{"compound": "fluorinated (0001)-oriented α-phase Al2O3 with 15.3 bridging F nm⁻², loaded with 5.8 HF nm⁻²", "system": "1.37 nm² supercell", "method": "r2SCAN+rVV10", "remark": "a rebuilt layer, which a real surface needn't reach; from a provisional projection", "mean ICOHP of the intact back bonds to F, O before the modification (surface Al bonded to 1 F of the added atoms) [eV]": -4.71, "mean ICOHP of the intact back bonds to F, O after the modification (surface Al bonded to 1 F of the added atoms) [eV]": -5.08}
{"compound": "fluorinated β-Ga2O3(010) (rearranged, terminal + bridging F) with 2.9 HF/nm² adsorbed", "system": "1.37 nm² supercell", "method": "r2SCAN+rVV10", "remark": "a rebuilt layer, which a real surface needn't reach; from a provisional projection", "mean ICOHP of the intact back bonds to F, O before the modification (surface Ga bonded to 1 F of the added atoms) [eV]": -4.30, "mean ICOHP of the intact back bonds to F, O after the modification (surface Ga bonded to 1 F of the added atoms) [eV]": -4.39}
{"compound": "F-containing a-HfO2 with 6.7 HF/nm² adsorbed (rearranged structure)", "system": "1.20 nm² supercell", "method": "r2SCAN+rVV10", "remark": "a rebuilt layer, which a real surface needn't reach; from a provisional projection; one patch of a glass that a learned potential made", "mean ICOHP of the intact back bonds to F, O before the modification (surface Hf bonded to 1 F of the added atoms) [eV]": -4.50, "mean ICOHP of the intact back bonds to F, O after the modification (surface Hf bonded to 1 F of the added atoms) [eV]": -4.64}
{"compound": "fluorinated MgO (111) facet (13.1 bridging F/nm² before exchange) that has lost 6.6 O/nm² and gained 2 F for every O lost", "system": "0.92 nm² supercell", "method": "r2SCAN+rVV10", "remark": "a rebuilt layer, which a real surface needn't reach; from a provisional projection", "mean ICOHP of the intact back bonds to F, O before the modification (surface Mg bonded to 1 F of the added atoms) [eV]": -1.35, "mean ICOHP of the intact back bonds to F, O after the modification (surface Mg bonded to 1 F of the added atoms) [eV]": -1.36}
{"compound": "rearranged form of fluorinated rutile TiO2(110), with terminal F and bridging F, after replacing 3.5 O per nm² by 2 F each", "system": "1.15 nm² supercell", "method": "r2SCAN+rVV10", "remark": "a rebuilt layer, which a real surface needn't reach; from a provisional projection; sensitive to the slab's thickness", "mean ICOHP of the intact back bonds to F, O before the modification (surface Ti bonded to 1 F of the added atoms) [eV]": -3.97, "mean ICOHP of the intact back bonds to F, O after the modification (surface Ti bonded to 1 F of the added atoms) [eV]": -4.41}
{"compound": "reconstruction of the F-bearing fluorinated (10-10) face of hexagonal wurtzite ZnO, after HF adsorption (6.0 molecules nm⁻²)", "system": "1.34 nm² supercell", "method": "r2SCAN+rVV10", "remark": "a rebuilt layer, which a real surface needn't reach; from a provisional projection", "mean ICOHP of the intact back bonds to F, O before the modification (lifted surface Zn bonded to 3 F of the added atoms) [eV]": -1.76, "mean ICOHP of the intact back bonds to F, O after the modification (lifted surface Zn bonded to 3 F of the added atoms) [eV]": -1.29}
{"compound": "rutile SnO2(110) fluorinated to 4.7 terminal and 4.7 bridging F/nm² and then modified by replacing 0.8 O/nm² at 2 F per O removed", "system": "1.29 nm² supercell", "method": "r2SCAN+rVV10", "remark": "a rebuilt layer, which a real surface needn't reach; from a provisional projection; sensitive to the slab's thickness", "mean ICOHP of the intact back bonds to F, O before the modification (lifted surface Sn bonded to 1 F of the added atoms) [eV]": -4.69, "mean ICOHP of the intact back bonds to F, O after the modification (lifted surface Sn bonded to 1 F of the added atoms) [eV]": -4.84}